[WO<sub>2</sub>(C<sub>6</sub>H<sub>4</sub>NO<sub>2</sub>)(OH)(H<sub>2</sub>O)] dissolved in water, distorted octahedral, singlet, ligand bound by 1 carboxyl O and 1 ring N; ligand, in any protonation state: picolinate by B3LYP-D4/C-PCM with no outer waters -> bond length from W to the ligand's carboxyl O 2.045 Å, bond length from W to the ligand's ring N 2.323 Å, shortest bond length from W to oxo 1.729 Å, longest bond length from W to oxo 1.741 Å, bond length from W to hydroxide 1.911 Å, bond length from W to water 2.364 Å